Computed values

r2SCAN + SOC predicts that mobile electrons in Sc₂Rh₅AlB₂ (P4/mbm) (remark: The undoped crystal's own electrons and holes change the coefficient by 10 μV/K or more up to 10²¹ per cm³ at 300 K, up to 10²¹ at 600 K and up to 10²¹ at 900 K, and the second set's often at heavier doping and lower temperature too. Those values, of which some even have their sign reversed, hang on the overlap, and on giving electrons and holes the same relaxation time. r2SCAN can close a real gap. HSE06 gives these bands no gap) has a thermopower at 900 K for a doping level of 1e+18 cm⁻³ of 28 μV/K, a thermopower at 900 K for a doping level of 1e+19 cm⁻³ of 28 μV/K, a thermopower at 900 K for a doping level of 1e+20 cm⁻³ of 28 μV/K and a thermopower at 900 K for a doping level of 1e+21 cm⁻³ of 15 μV/K. HSE06 + SOC predicts that electrons in Sr2YAlS5 (Cmc21) has a thermopower at 900 K for a doping level of 1e+18 cm⁻³ of -573 μV/K, a thermopower at 900 K for a doping level of 1e+19 cm⁻³ of -376 μV/K, a thermopower at 900 K for a doping level of 1e+20 cm⁻³ of -189 μV/K and a thermopower at 900 K for a doping level of 1e+21 cm⁻³ of -52 μV/K. HSE06 + SOC gives electrons in Sn2Se3S (P-1) a thermopower at 900 K for a doping level of 1e+18 cm⁻³ of -571 μV/K, a thermopower at 900 K for a doping level of 1e+19 cm⁻³ of -408 μV/K, a thermopower at 900 K for a doping level of 1e+20 cm⁻³ of -217 μV/K and a thermopower at 900 K for a doping level of 1e+21 cm⁻³ of -69 μV/K. HSE predicts that holes in Hf7ZrO16 (P-1) has a thermopower at 900 K for a doping level of 1e+18 cm⁻³ of 771 μV/K, a thermopower at 900 K for a doping level of 1e+19 cm⁻³ of 573 μV/K, a thermopower at 900 K for a doping level of 1e+20 cm⁻³ of 375 μV/K and a thermopower at 900 K for a doping level of 1e+21 cm⁻³ of 177 μV/K. HSE06 + SOC gives mobile electrons in MgHgTe₂ (P4̄m2) a thermopower at 900 K for a doping level of 1e+18 cm⁻³ of -372 μV/K, a thermopower at 900 K for a doping level of 1e+19 cm⁻³ of -193 μV/K and a thermopower at 900 K for a doping level of 1e+20 cm⁻³ of -107 μV/K. r2SCAN + SOC gives holes in Mg2Te3O8 (C2/c) a thermopower at 900 K for a doping level of 1e+18 cm⁻³ of 771 μV/K, a thermopower at 900 K for a doping level of 1e+19 cm⁻³ of 573 μV/K, a thermopower at 900 K for a doping level of 1e+20 cm⁻³ of 375 μV/K and a thermopower at 900 K for a doping level of 1e+21 cm⁻³ of 179 μV/K. HSE06 + SOC gives mobile electrons in BaZnSiO₄ (P6₃) a thermopower at 900 K for a doping level of 1e+18 cm⁻³ of -542 μV/K, a thermopower at 900 K for a doping level of 1e+19 cm⁻³ of -346 μV/K and a thermopower at 900 K for a doping level of 1e+20 cm⁻³ of -163 μV/K. r2SCAN + SOC predicts that mobile electrons in Na₂UTeO₇ (Ama2) (remark: The electrons are so heavy that they may hop rather than move in bands, which the calculation assumes) has a thermopower at 900 K for a doping level of 1e+18 cm⁻³ of -830 μV/K, a thermopower at 900 K for a doping level of 1e+19 cm⁻³ of -634 μV/K, a thermopower at 900 K for a doping level of 1e+20 cm⁻³ of -435 μV/K and a thermopower at 900 K for a doping level of 1e+21 cm⁻³ of -236 μV/K. HSE06 + SOC gives p-type carriers in SrTeO₃·H₂O (P2₁/c) (remark: The holes are so heavy that they may hop rather than move in bands, which the calculation assumes) a thermopower at 900 K for a doping level of 1e+18 cm⁻³ of 794 μV/K, a thermopower at 900 K for a doping level of 1e+19 cm⁻³ of 596 μV/K, a thermopower at 900 K for a doping level of 1e+20 cm⁻³ of 397 μV/K and a thermopower at 900 K for a doping level of 1e+21 cm⁻³ of 201 μV/K. r2SCAN + SOC predicts that mobile electrons in delafossite CuTaN₂ (remark: The undoped crystal's own electrons and holes change the coefficient by 10 μV/K or more up to 10¹⁸ per cm³ at 600 K and up to 10¹⁹ at 900 K, and the second set's often at heavier doping and lower temperature too. Those values hang on the gap, and on giving electrons and holes the same relaxation time. r2SCAN usually makes a gap too narrow. HSE06 gives these bands a gap of 1.45 eV) has a thermopower at 900 K for a doping level of 1e+18 cm⁻³ of -223 μV/K, a thermopower at 900 K for a doping level of 1e+19 cm⁻³ of -480 μV/K, a thermopower at 900 K for a doping level of 1e+20 cm⁻³ of -322 μV/K and a thermopower at 900 K for a doping level of 1e+21 cm⁻³ of -139 μV/K. r2SCAN + SOC predicts that mobile electrons in Ba₂Mg(BO₃)₂ (R3̄m) has a thermopower at 900 K for a doping level of 1e+18 cm⁻³ of -734 μV/K, a thermopower at 900 K for a doping level of 1e+19 cm⁻³ of -536 μV/K, a thermopower at 900 K for a doping level of 1e+20 cm⁻³ of -339 μV/K and a thermopower at 900 K for a doping level of 1e+21 cm⁻³ of -160 μV/K. HSE06 + SOC gives mobile electrons in Ba₄Hf₃O₁₀ (I4/mmm) a thermopower at 900 K for a doping level of 1e+18 cm⁻³ of -691 μV/K, a thermopower at 900 K for a doping level of 1e+19 cm⁻³ of -493 μV/K, a thermopower at 900 K for a doping level of 1e+20 cm⁻³ of -300 μV/K and a thermopower at 900 K for a doping level of 1e+21 cm⁻³ of -120 μV/K. HSE06 + SOC predicts that p-type carriers in Bi₂OF₄ (C2/c) has a thermopower at 900 K for a doping level of 1e+18 cm⁻³ of 812 μV/K, a thermopower at 900 K for a doping level of 1e+19 cm⁻³ of 614 μV/K, a thermopower at 900 K for a doping level of 1e+20 cm⁻³ of 416 μV/K and a thermopower at 900 K for a doping level of 1e+21 cm⁻³ of 219 μV/K. HSE06 + SOC gives p-type carriers in BiMg₂InO₆ (R3) a thermopower at 900 K for a doping level of 1e+18 cm⁻³ of 882 μV/K, a thermopower at 900 K for a doping level of 1e+19 cm⁻³ of 684 μV/K, a thermopower at 900 K for a doping level of 1e+20 cm⁻³ of 486 μV/K and a thermopower at 900 K for a doping level of 1e+21 cm⁻³ of 288 μV/K. HSE06 + SOC gives p-type carriers in Y₃Ag₃SnS₈ (R3̄m) a thermopower at 900 K for a doping level of 1e+18 cm⁻³ of 642 μV/K, a thermopower at 900 K for a doping level of 1e+19 cm⁻³ of 508 μV/K, a thermopower at 900 K for a doping level of 1e+20 cm⁻³ of 311 μV/K and a thermopower at 900 K for a doping level of 1e+21 cm⁻³ of 126 μV/K. r2SCAN + SOC predicts that p-type carriers in ZnAl₂TeSe₃ (P1) has a thermopower at 900 K for a doping level of 1e+18 cm⁻³ of 735 μV/K, a thermopower at 900 K for a doping level of 1e+19 cm⁻³ of 537 μV/K, a thermopower at 900 K for a doping level of 1e+20 cm⁻³ of 340 μV/K and a thermopower at 900 K for a doping level of 1e+21 cm⁻³ of 151 μV/K.